{"compound": "Na4O5Te", "space_group": "P-1, #2", "system": "-1.2% isotropic strain within the (100) plane", "method": "GGA-PBE", "remark": "doubtful", "directional harmonic mean hole mass ⟨1/mh*⟩⁻¹ [mₑ]": 7.369}
{"compound": "Pb3Se2Te", "space_group": "C2/m, #12", "method": "GGA-PBE", "theoretical minimum direct energy gap [eV]": 0.474}